Task: estimate the HISS result for CsKMoBr₆ (cesium potassium molybdenum bromide) in F4̄3m.
Answer: calculated band-gap energy 0.0 eV